First-principles data

| Compound | Symmetry | Case | Functional | Remark | Result |
|---|---|---|---|---|---|
| SiO2(101) surface (α-cristobalite) bearing 4.9 OH/nm² as single silanols | - | reaction O-H* + SbI3 → O-SbI2* + HI (first ligand exchange), 1.63 nm² slab cell | ωB97M-V//r2SCAN+rVV10 with a CCSD(T) cluster correction | not checked against measurements | E_ads before reaction (negative = bound) -0.82 eV; reaction energy after desorption of the gaseous product, relative to the separated reactants 0.36 eV; reaction energy from separated reactants to adsorbed products, before desorption 0.04 eV; desorption energy of the gaseous product 0.32 eV |
| β-Ga2O3 | C2/m | Al on Ga's site next to Ge on Ga's site, charge +1, on the Ga site with 6 O at 1.94 to 2.07 Å and the Ga site with 4 O at 1.84 to 1.87 Å, atom: Ge with 4 O at 1.77 to 1.78 Å, part of the defect | r2SCAN ΔSCF | such values missed their lab check | Ge 2p core-level binding energy shift relative to substitutional Ge on the Ga site in charge state +1 0.00 eV; initial-state Ge 2p binding-energy shift with respect to the Ge_Ga defect with charge +1 -0.02 eV; Ge 2p XPS shift due to final-state effects (referenced to germanium substituting for gallium in the +1 charge state) 0.02 eV |
| molybdenum (Mo) | Im-3m, #229 | randomly placed Ru atoms on Mo sites, c = 3.0/100 per lattice site | PBEsol | - | typical nearest-neighbor distance d(Ru–Ru) 5.28 Å; typical nearest-neighbor distance from Ru to Mo 2.71 Å; typical nearest-neighbor distance d(Mo–Mo) 2.69 Å |
| amorphous In-Ga oxide (In:Ga = 2:1) | - | mean spectrum of 64 random O atoms, defect-free, 1 eV broadening, energy scale calibrated to ZnO's measured peak | LAK with a full core hole on r2SCAN geometries | such values missed their lab check; a learned potential made the glass | O K-edge XANES onset energy at σ = 0.25 Mb 531.82 eV; centre of gravity of the oxygen K-edge X-ray absorption spectrum over 528–548 eV 538.42 eV; energy position of peak 1 of 2 in the O K-edge X-ray absorption near-edge structure 533.8 eV; O K-edge photoabsorption peak location (no. 2 of 2) 538.3 eV |
| reaction Ni(tmeda)Cl* + Al(CH3)3Cl* → Ni(tmeda)(CH3)Cl* + Al(CH3)2Cl* on Al/Ni-terminated NiAl(110) | - | tmeda: tetramethylethylenediamine | harmonic transition-state theory on optB88-vdW//rev-vdW-DF2 | the same calculation in rev-vdW-DF2 missed its lab check on barriers; a lower minimum lies just before the saddle; only an estimate, as no saddle converged; further bonds break past the saddle | 200 °C forward rate constant per site at unit coverages, log10(k/s⁻¹) 2.7; 300 °C forward rate constant per site at unit coverages, log10(k/s⁻¹) 4.4; 400 °C forward rate constant per site at unit coverages, log10(k/s⁻¹) 5.6 |
| hydroxylated α-Al2O3(0001), with 15.3 bridging OH per nm² | - | band of the O-H stretch of weakly hydrogen-bonded OH bonded to two Al (the lower in wavenumber of 2 such; one mode per cell) at the reacting site before the step O-SiMe3* + TiCl4 → O-TiCl3* + SiMe3Cl (earlier: SiMe3(NMe2) binds at O-H and loses NMe2 as HNMe2), 1.4 nm² cell | rev-vdW-DF2 | such values missed their lab check in r2SCAN+rVV10 | harmonic frequency 3719 cm⁻¹ |
| amorphous In-Ga-Zn oxide (In:Ga:Zn = 1:2:1) | - | O atom (bonded to 1 In, 1 Ga and 1 Zn; 2.44 Å from the defect) at interstitial H (charge -1; as H on metal; nearest metals Ga at 1.6 Å, Ga at 1.8 Å, Ga at 2.8 Å, In at 3.0 Å and Ga at 3.2 Å) | HSE06 on r2SCAN geometries | such values missed their lab check; a learned potential made the glass; usually not the lowest form at this charge | ¹⁷O QCC (C_Q) 5.89 MHz |
| cubic diamond (carbon) | - | tin-hydrogen pair (Sn(C)–H(i)), net magnetization 0 μB (q = +1), 1 μB (q = 0) | HISS | the pair isn't bound at some charges; such values missed their lab check | reorganization energy in charge state +1, from the optimized geometry of charge state 0 1.75 eV; reorganization energy in charge state 0, from the optimized geometry of charge state +1 0.93 eV |